DFT-PBEsol gives cubic WMo (Fd-3m) a volume per atom of 16 A^3/atom.
hybrid DFT (HSE06) predicts that Zr3WIn2C2 (P3m1) has a volume per atom of 17 A^3/atom.
DFT-PBEsol predicts that monoclinic Mg3ZnSeTe3 (Cm) has a volume per atom of 30 A^3/atom.
DFT (r2SCAN) predicts that rhombohedral ZrNb4VN6 (R3) has an a-axis lattice constant of 5.154 angstrom, a c-axis length of 16.51 angstrom, a mass density of 7.843 g/cm^3 and a mean nearest-neighbour distance of 2.177 angstrom.
PET-MAD-S 1.6 (machine-learned potential) gives rhombohedral V2MoN3 (R32) (remark: without LO-TO splitting) a highest-frequency Γ mode without LO–TO splitting of 625 1/cm.
hybrid DFT (HSE06) predicts that rhombohedral ZrNbP2 (R3m) has an E_f of -1.2 eV/atom.
SevenNet-0 (machine-learned potential) predicts that hexagonal YAgP (P-6m2) has a volume per atom of 21 A^3/atom.
PET-OMat-S (machine-learned potential) gives tetragonal Ta8Al2SiGe (P422) a GH of 93.79 GPa, an E_Hill of 241.7 GPa, a highest Gamma-point phonon wavenumber of the calculated cell of 430.2 1/cm, a formation energy referenced to the I422 phases of Ta4AlSi and Ta4AlGe of -4.669 meV atom⁻¹, a ν_VRH of 0.288 and a longitudinal wave speed cL in a polycrystal of 4.907 km s⁻¹.